First-principles data

WSi2 in contact with 4H-SiC(000-1) by r2SCAN with HSE06 band edges (remark: this method failed its lab check) → φBn 1.64 eV, φBp 1.49 eV
Pb(001) on CaMoO4(001) (scheelite structure) by r2SCAN+rVV10 with HSE06 band edges → φBn 0.52 eV
LiTaO3(11-20)/Ni(100) stack by r2SCAN+rVV10 (remark: it rests on a soft mode; this method missed its lab check) → zero-frequency relative permittivity of the film in the normal direction 51.5
Tl(0001)/Pb-terminated tetragonal perovskite-structured PbTiO3(100) interface by r2SCAN+rVV10 with HSE06 band edges → φBn 1.01 eV
Pnma TiSi(210) on Pmc21 ScAlN2(010) [wurtzite (10-10)] by r2SCAN+rVV10 (remark: this method failed a lab check: work of separation) → ideal work of separation 2.16 J m-2
Tc3Mo on amorphous SiO2 by r2SCAN with HSE06 band edges (remark: a learned potential made the glass; doubtful) → φBp 4.947 eV
P_Si at the SiO2/4H-SiC(0001) interface, areal density 1.74 × 10¹⁴ cm⁻² by r²SCAN (remark: energies inside the oxide are probably several eV too high; an idealized interface; this method failed its lab check) → substitutional site energy on the Si site in the interior of 4H-SiC, relative to the main interface site 0.09 eV, relative energy of the substitutional impurity on the Si site in the 5th atomic layer of 4H-SiC (main interface site = 0) 0.05 eV, E(Si site, 3rd atomic layer of 4H-SiC) − E(main interface site) 0.00 eV, ΔE for Si-site substitution in atomic layer 1 of 4H-SiC, referenced to the main interface site 0.64 eV, energy at the Si site in bulk SiO2 relative to the main interface site 2.74 eV
TiSi(101)/Si(001) junction with Pd replacing Ti at the interface, areal density 1.69 × 10¹⁴ cm⁻² by r²SCAN (remark: another sort of site lies lower; a lone dopant may differ; an idealized interface; this method failed its lab check) → electron barrier height 0.44 eV, ΦBp 0.34 eV
Cu3Au on a HfSiO4 substrate by r²SCAN (remark: a learned potential made the glass; this method failed a lab check: effective work function on HfO₂) → effective work function of the metal on the dielectric 4.458 eV
F-43m InSb(110) on P-4m2 AlInP2(112) [zincblende (110)] by r2SCAN+rVV10 → ideal work of separation 0.72 J m-2, shortest distance across the interface 2.56 angstrom, dipole potential step across the interface -0.27 eV
β-(Al0.75Ga0.25)2O3/β-(Al0.25Ga0.75)2O3 interface grown on β-AlGaO3(001) by a dielectric-dependent hybrid with spin–orbit coupling (remark: this method failed a lab check: barrier for holes) → band offset VBM(first layer) − VBM(second layer) -0.260 eV
CuGaTe2(110)/CaSe(100) stack by r2SCAN+rVV10 → ideal work of separation 0.40 J m-2, shortest distance across the interface 2.54 angstrom, dipole potential step across the interface 1.39 eV
N substituting for Ge or Si at the Si0.5Ge0.5/Si(001) heterointerface, areal density 1.69 × 10¹⁴ cm⁻² by HSE06 (remark: another sort of site lies lower; the alloy is an ordered stand-in) → site energy w.r.t. the main interface site (substitutional, bulk-like Si) 0.15 eV, site energy w.r.t. the main interface site (substitutional, 1st Si atomic layer) 0.04 eV, total energy with the impurity replacing Si in the first atomic layer of Si0.5Ge0.5 minus that with it at the main interface site 0.00 eV, energy of an interstitial at the interface relative to the main interface site -0.07 eV, energy at the Ge site in bulk Si0.5Ge0.5 relative to the main interface site 0.32 eV
GeS2(001)/BaS3(101) stack by r2SCAN+rVV10 → ideal work of separation 0.28 J m-2, shortest distance across the interface 3.00 angstrom, dipole potential step across the interface 0.04 eV
Sn(100)/anti-CdI2-structured Ta2C(0001) interface by r2SCAN+rVV10 → ideal work of separation 3.16 J m-2, work of adhesion (lesser of the work of separation and twice the metal surface energy) 1.19 J m-2, equilibrium wetting angle θeq 0 degrees, separation between the metal and substrate slabs 2.41 angstrom
Nb3Rh on Ge(111) by r2SCAN with HSE06 band edges (remark: this method failed its lab check) → φBn 0.38 eV, φBp 0.27 eV